First-principles data

Q: What does GGA-PBE give for Zn substituting for In in a sheet of InGaSSe (1 in 9) (remark: doubtful)?
A: The work function Φ is 5.85 eV.

Q: What does GGA-PBE give for Zr_{Nb} in orthorhombic NbSi₂Ti in Immm, No. 71 (on 1 of 8 sublattice sites)?
A: The density of states within about 0.4 eV of the Fermi energy is 0.542 states/eV per atom.

Task: estimate the GGA-PBEsol result for As_{Se} (next to 2 Nb and 1 W) in a sheet of NbS₂Se₂W (8.33% As-doped, at an in-plane biaxial strain of +1.6%) (remark: doubtful).
Answer: work function Φ 5.52 eV

Task: estimate the GGA-PBEsol result for a CsCl-type AgCd(110) slab (4.7 Å thick) (remark: doubtful).
Answer: density of states within about 0.2 eV of the Fermi energy 0.496 states/eV per atom

Q: What does PBE+U give for N substituting for C (next to 1 Si and 3 Ti) in TiSi2C3 in P63mc (16.7% N) (remark: doubtful: the moment doesn't fit the electron count, so bands are partly filled on this k-mesh)?
A: The total spin moment m_s of the cell is 0.880 Bohr magnetons and the largest local magnetic moment (spin contribution) is 0.511 Bohr magnetons.

Task: estimate the MACE-MPA-0 (machine-learned potential) result for monoclinic HfNbS₄ in P2/m, No. 10 (remark: doubtful: it includes the strain energy of another functional's geometry).
Answer: formation energy from the elements -1.22 eV atom⁻¹

Q: What does SevenNet-0 (machine-learned potential) give for rhombohedral BrClK₂O₆ in R3m, No. 160?
A: The elastic Debye temperature θ_D is 163.8 K.

Task: estimate the GGA-PBEsol result for Sb_{W} in delta-NW (doped with 25% antimony).
Answer: a 2.952 angstrom, unit-cell edge length c 2.968 angstrom, mean dopant–neighbour distance over the 6 closest atoms 2.359 angstrom and ΔV_atom/V_atom 10.37 %

Q: What does PBE0@PBE give for the (10-10) surface of wurtzite AlP in P63mc (16.7 Å film)?
A: The calculated band gap is 3.21 eV.
As measured, bulk AlP (phase not stated) has a band gap of 2.45 eV (approximate).

Task: estimate the PW91 result for V_{Sc}⁰ (3-fold site) in rhombohedral CSc₂Se in R3m, No. 160 (28 atoms/cell) (remark: doubtful: the moment doesn't fit the electron count, so bands are partly filled on this k-mesh).
Answer: calculated largest gap near E_F 0.550 eV and calculated energy gap between occupied and unoccupied states 0.000 eV

Q: What does GGA-PBEsol give for a trigonal Bi₂O₆Sr(112̄0) slab in P3̄1m, No. 162 (11.1 Å thick)?
A: The IP is 6.97 eV.

Q: What does GGA-PBE give for V_{S}⁰ in a sheet of SSeW (36 atoms/cell) (remark: doubtful)?
A: The electron affinity χ is 4.37 eV.

Q: What does PET-OMat-S (machine-learned potential) give for a cubic F₂Sr(111) slab (16.9 Å thick)?
A: The specific surface energy is 0.36 J/m2.
In experiments on it, the surface energy is 0.42 J/m² (single crystal, (111) face, cleavage).

Q: What does GGA-PBEsol give for HfZrS2Se2 in C2?
A: The a is 8.195 angstrom, the lattice constant b is 10.70 angstrom, the unit-cell edge length c is 8.219 angstrom, the density is 4.534 g/cm³, the nearest-neighbor distance averaged over all atoms is 2.433 angstrom and the cell angle beta (conventional cell) is 90.11 °.

Q: What does GGA-PBE give for a monoclinic ordered Sb₂Te₁.₅Se₁.₅(010) slab in Cm, No. 8 (6.2 Å thick)?
A: The IP is 4.34 eV.

Q: What does PET-OMat-S (machine-learned potential) give for Bi2Ta3NbGe4Sb2 in I4mm?
A: The volume per atom is 20.1 Å³ per atom.